DFT results

r2SCAN on HSE06 geometries predicts that the point defect Re<sub>Al</sub> in aluminum nitride (AlN) (charge +2, spin 1, about C3v symmetry, nucleus: N with 1 Re at 1.91 Å and 3 Al at 1.95 to 1.97 Å, 1.91 Å from the atom with the most spin, mean of 3 alike) has a quadrupolar coupling constant C<sub>Q</sub> for nitrogen-14 of 1.06 MHz and a Voronoi atomic spin population ρ of 0.106 electrons.

r2SCAN on HSE06 geometries predicts that a nearest-neighbor V<sub>B</sub>–H<sub>i</sub> pair in boron nitride (BN) in F-43m (charge +1, spin 3/2, about C3v symmetry, nucleus: N with 4 B at 1.56 to 1.57 Å, 2.41 Å from the atom with the most spin, mean of 6 alike) (remark: a state with opposed spins is lower; not HSE06's ground state) has a quadrupolar coupling constant C<sub>Q</sub> for nitrogen-14 of 0.37 MHz and a Voronoi atomic spin population ρ of 0.054 electrons.

r2SCAN on HSE06 geometries predicts that a nearest-neighbor Si<sub>N</sub>–Si<sub>N</sub> pair in β-silicon nitride (charge +1, spin 1/2, on the N site with 3 Si at a mean 1.73 Å and the N site with 3 Si at a mean 1.73 Å, about C3 symmetry, nucleus: N with 3 Si at 1.78 Å, 5.29 Å from the atom with the most spin) (remark: this charge is never the stable one) has a quadrupolar coupling constant C<sub>Q</sub> for nitrogen-14 of -1.38 MHz and a Voronoi atomic spin population ρ of 0.066 electrons.

r2SCAN on HSE06 geometries gives a nearest-neighbor Ca<sub>Ga</sub>–Mg<sub>Ga</sub> pair in gallium nitride (GaN) (charge -1, spin 1/2, about Cs symmetry, nucleus: N with 4 Ga at 1.93 to 1.97 Å, 2.9 Å from the atom with the most spin, mean of 2 alike) a quadrupolar coupling constant C<sub>Q</sub> for nitrogen-14 of 0.25 MHz and a Voronoi atomic spin population ρ of 0.054 electrons.

r2SCAN on HSE06 geometries predicts that the point defect Bi<sub>Si</sub> in sinoite (disilicon dinitride oxide) (charge 0, spin 1/2, about C1 symmetry, nucleus: N with 2 Si at 1.68 Å and 1 Bi at 2.11 Å, 3.95 Å from the atom with the most spin) has a quadrupolar coupling constant C<sub>Q</sub> for nitrogen-14 of -2.43 MHz and a Voronoi atomic spin population ρ of 0.230 electrons.

HSE06 predicts that C on O's site next to N on O's site in HfZrO4 in Pc (polar orthorhombic phase, Hf and Zr in alternate (001) planes, charge 0, spin 1/2, on the O site with 2 Hf and 2 Zr at a mean 2.19 Å and the O site with 2 Hf and 2 Zr at a mean 2.19 Å, about C1 symmetry, nucleus: N with 1 C at 1.43 Å, 2 Zr at 2.15 to 2.17 Å and 2 Hf at 2.41 to 2.56 Å, part of the defect, 1.43 Å from the atom with the most spin) (remark: the sign means little, as η is near 1) has a quadrupolar coupling constant C<sub>Q</sub> for nitrogen-14 of -2.55 MHz and an asymmetry parameter η of 0.90.

r2SCAN on HSE06 geometries predicts that Hf on Ge's site next to N on O's site in α-quartz GeO2 in P3121 (charge +1, spin 1, about C1 symmetry, nucleus: N with 1 Ge at 1.90 Å and 1 Hf at 2.35 Å, part of the defect and with the most spin) has a quadrupolar coupling constant C<sub>Q</sub> for nitrogen-14 of -3.58 MHz and a Voronoi atomic spin population ρ of 1.850 electrons.